DFT results

r2SCAN+D3(BJ) predicts that CaCdF2Cl2 [P2/m] has a largest normal-mode wavenumber at the simulation cell's Brillouin-zone center of 377.9 1/cm and an alloy formation enthalpy from the R-3m parent compounds CdFCl and CaFCl of -3.944 meV/atom.

r²SCAN gives In5GaAsPSb4 [Cm] a volumetric mass density of 5.471 g/cc, a mean nearest-neighbour (NN) spacing of 2.646 Å, a lattice parameter a of 19.36 Å, a b-axis length of 4.456 Å, a c lattice constant of 8.938 Å and a lattice parameter β (conventional cell) of 103.3 degrees.

MACE-MPA-0 (machine-learned potential) gives TaMo2Pt [P42/mmc] a Voigt–Reuss–Hill shear modulus of 81.51 GPa, a modulus of elasticity (Hill average) of 222.5 GPa, a second-order elastic constant C11 of 455.4 GPa, a second-order elastic constant C12 of 188.0 GPa, a second-order elastic constant C13 of 188.2 GPa and a second-order elastic constant C33 of 429.4 GPa.

PET-OMat-S (machine-learned potential) gives KMg2Cd2As3 [R-3m] an incompressibility of 33 GPa.